Computed values

As measured, the (110) surface of Au (Fm-3m) has a work function of 5.2 eV (fcc, single crystal, (110) face). Calculations on the Au(110) surface [Fm-3m] (relaxed 1×1 slab, 16.0 Å thick, cleaved across a 1.46 Å interlayer gap) with DFT-r2SCAN yield a vacuum work function of 4.9 eV. Calculations on the gas-phase ion-pair formation e⁻ + SiCl2(SMe) → SiCl2⁻ + SMe⁺ (rearranged) + e⁻ with B2GP-PLYP-D3(BJ)//ωB97X-D3(BJ) (remark: not checked against measurements) yield a reaction threshold energy from thermochemistry at 0 K of 8.69 eV.